With DFT-PBE, we obtain for TiWAl2Co2 (C2221) an average DOS within approximately ±0.4 eV of the Fermi level of 1.111 states/eV per atom, a spin polarization near EF of -0.39 %, a highest spin moment of any atom of 0.091 μ_B and an energy relative to the ordered Imm2 structure of -16.73 meV per atom.

Calculations on Ti2Pt2SSe7 (P3m1) (+1.8% shear strain between [1-100] and [11-20]) with PW91 yield an average DOS within approximately ±0.4 eV of the Fermi level of 0.296 states/eV per atom.

Calculations on CSi₃ (No. 156) with DFT-r2SCAN yield an average DOS within approximately ±0.4 eV of the Fermi level of 0.158 states/eV per atom.

With DFT-r2SCAN, we obtain for As₂In₆PSb₃ (No. 8) (-1% biaxial strain in the (100) plane) an average DOS within approximately ±0.4 eV of the Fermi level of 0.386 states/eV per atom, an E(ε) − E(0) of 1.502 meV per atom and an average in-plane stress (tensile positive) of -0.969 GPa.